DFT results

r2SCAN on HSE06 geometries gives the complex formed by F on the N site and Mn on the Ga site in wurtzite gallium nitride (charge -1, spin 5/2, about C1 symmetry, nucleus: Mn with 3 N at 2.04 to 2.09 Å and 1 F at 2.09 Å, part of the defect and with the most spin) (remark: not checked against measurements) a ⁵⁵Mn quadrupole coupling constant CQ of 63.8 MHz.